intermetallic CoGa5 (I4/mcm, no. 140) was studied in r2SCAN+rVV10, where its density of states within about 0.4 eV of the Fermi level equals 0.334 states/eV per atom. An Os atom occupying a Fe lattice site (next to 8 Fe) in iron silicide Fe2Si (P-3m1, no. 164) (substituted fraction x = 1/24) was studied in DFT (PBEsol), where its density of states within about 0.4 eV of the Fermi level equals 0.709 states/eV per atom, its spin polarisation near the Fermi level equals 23.47 %, its net spin moment of the cell equals 23.43 μB and its largest spin moment on one atom equals 2.587 μB. A Mg atom occupying a Zn lattice site in intermetallic SrZnSn (P6_3/mmc, no. 194) (substituted fraction x = 1/8) was studied in r2SCAN meta-GGA, where its density of states within about 0.4 eV of the Fermi level equals 0.239 states/eV per atom. A Sc atom occupying a vanadium lattice site in CsCl-type VRu (substituted fraction x = 1/16) was studied in HSE12, where its density of states within about 0.4 eV of the Fermi level equals 0.817 states/eV per atom. A Mg atom occupying a Sr lattice site in intermetallic Ba5Sr4Ca4 (P-1, no. 2) (substituted fraction x = 1/8) was studied in BEEF-vdW, where its density of states within about 0.4 eV of the Fermi level equals 1.429 states/eV per atom. Within DFT (PBEsol), a Ga atom occupying a Pt lattice site in fluorite-type PtSn2 (substituted fraction x = 1/8) (remark: doubtful) is found to have a density of states within about 0.4 eV of the Fermi level of 0.447 states/eV per atom. A Sb atom occupying a Ta lattice site (next to 13 Ta and 1 Te) in a sheet of tantalum telluride Ta5Te2 (substituted fraction x = 1/20) was studied in r2SCAN+SOC, where its density of states within about 0.4 eV of the Fermi level equals 0.562 states/eV per atom. intermetallic Rh2ZnIn5 (P4_2/m, no. 84) was studied in DFT (PBEsol), where its density of states within about 0.4 eV of the Fermi level equals 0.330 states/eV per atom. Within BEEF-vdW, Cu3Au-type PtCu3 is found to have a density of states within about 0.4 eV of the Fermi level of 0.467 states/eV per atom. Within r2SCAN+rVV10, the strontium hafnium iridium oxide Sr2HfIrO6 (C2/m, no. 12) is found to have a density of states within about 0.4 eV of the Fermi level of 0.332 states/eV per atom, a spin polarisation near the Fermi level of -60.69 % and a largest spin moment on one atom of 0.520 μB. intermetallic Sc4ZrAg3 (P4/mmm, no. 123) was studied in DFT (PBEsol), where its density of states within about 0.4 eV of the Fermi level equals 1.090 states/eV per atom. Within rev-vdW-DF2, a Sn atom occupying a Si lattice site (10-fold site) in titanium silicide Ti5Si3 (I4/mcm, no. 140) (substituted fraction x = 1/12) is found to have a density of states within about 0.4 eV of the Fermi level of 1.092 states/eV per atom. A Bi atom occupying a Te lattice site (4-fold site) in MoSn3S4Te4 (Cm, no. 8) (substituted fraction x = 1/8) was studied in r2SCAN meta-GGA (remark: doubtful: the cells may differ in a second way, such as a distortion that only some of them made, so their differences needn't come from the stated change), where its density of states within about 0.4 eV of the Fermi level equals 0.417 states/eV per atom. L10 FeNi (P4/mmm, no. 123) was studied in DFT (PBEsol), where its density of states within about 0.4 eV of the Fermi level equals 0.833 states/eV per atom, its shear modulus (Hill average) equals 104.1 GPa, its Young's modulus (Hill average) equals 267.8 GPa, its largest spin moment on one atom equals 2.529 μB, its Poisson's ratio (Hill average) equals 0.286 and its longitudinal speed of sound in a polycrystal equals 6.268 km/s. As measured, Fe0.5Ni0.5 (alloy, Fm-3m) has an ordered moment of 2.54 μB (single crystal, for Fe, 300 K, disordered, neutron scattering). the lead oxide PbO2 (Pnma, no. 62) was studied in PBEsol+D3(BJ), where its density of states within about 0.4 eV of the Fermi level equals 0.538 states/eV per atom. A Hg atom occupying a Ga lattice site in intermetallic Ba2PtPdGa6 (R-3m, no. 166) (substituted fraction x = 1/18) was studied in DFT (PBEsol), where its density of states within about 0.4 eV of the Fermi level equals 0.324 states/eV per atom. Within r2SCAN+SOC, Y6Sb5Se (C2/m, no. 12) is found to have a density of states within about 0.4 eV of the Fermi level of 0.216 states/eV per atom. intermetallic NbCu2 (P6/mmm, no. 191) was studied in r2SCAN+rVV10 (remark: doubtful), where its density of states within about 0.4 eV of the Fermi level equals 0.293 states/eV per atom. Within HSE12, Ti4AlC3 (P63/mmc) is found to have a density of states within about 0.4 eV of the Fermi level of 0.182 states/eV per atom. ordered HfTa0.5Nb0.5O4 (Cmm2, no. 35) was studied in DFT (PBEsol), where its density of states within about 0.4 eV of the Fermi level equals 0.536 states/eV per atom. Within r2SCAN+SOC, a Zr atom occupying a Hf lattice site in HfTi4C2N3 (I4mm, no. 107) (substituted fraction x = 1/5) is found to have a density of states within about 0.4 eV of the Fermi level of 0.312 states/eV per atom. Within BEEF-vdW, Fe substituting for Ru in Ru2B3 (P63/mmc) (1 in 16) is found to have a density of states within about 0.4 eV of the Fermi level of 0.248 states/eV per atom. Within SOGGA, a neutral O interstitial in NiAuZn6 (P4/mmm) (32-atom cell) is found to have a density of states within about 0.4 eV of the Fermi level of 0.293 states/eV per atom. A neutral Si-site vacancy in TaTi5C4Si2 (P-3m1, no. 164) (cell size N_atoms = 48) was studied in mBEEF, where its density of states within about 0.4 eV of the Fermi level equals 0.361 states/eV per atom. A neutral Bi-on-P antisite defect in barium bismuth phosphide Ba5Bi2P (P-1, no. 2) (cell size N_atoms = 32) was studied in HSE06 hybrid DFT, where its density of states within about 0.4 eV of the Fermi level equals 0.471 states/eV per atom. A neutral Se-site vacancy (site 1 of 3) in ordered MoSe1.5Te0.5 (Pm, no. 6) (cell size N_atoms = 24) was studied in r2SCAN+D3(BJ), where its density of states within about 0.4 eV of the Fermi level equals 0.344 states/eV per atom. Within TM, a Na atom occupying a Ta lattice site (site 2 of 2) in 6R-TaS2 (substituted fraction x = 1/8) is found to have a density of states within about 0.4 eV of the Fermi level of 0.482 states/eV per atom. A neutral Fe-site vacancy (site 3 of 3) in intermetallic V3Fe3Al2 (R3m, no. 160) (cell size N_atoms = 32) was studied in DFT (PBEsol), where its density of states within about 0.4 eV of the Fermi level equals 0.772 states/eV per atom, its spin polarisation near the Fermi level equals -5.60 %, its net spin moment of the cell equals 10.07 μB and its largest spin moment on one atom equals 1.403 μB. Within r2SCAN meta-GGA, a Sb atom occupying a Pt lattice site in 1T-PtSe2 (substituted fraction x = 1/9) is found to have a density of states within about 0.4 eV of the Fermi level of 0.253 states/eV per atom. A S atom occupying an As lattice site in NiAs-type AlAs (P6_3/mmc, no. 194) (substituted fraction x = 1/18) was studied in HSE06 hybrid DFT (remark: doubtful), where its density of states within about 0.4 eV of the Fermi level equals 0.083 states/eV per atom. Within HSE06 hybrid DFT, a neutral Sc-on-Sn antisite defect in scandium tin arsenide Sc2SnAs (R-3m, no. 166) (cell size N_atoms = 28) is found to have a density of states within about 0.4 eV of the Fermi level of 0.426 states/eV per atom. Ru2CuAl3 (P4/nmm) was studied in optB86b-vdW, where its density of states within about 0.4 eV of the Fermi level equals 0.333 states/eV per atom.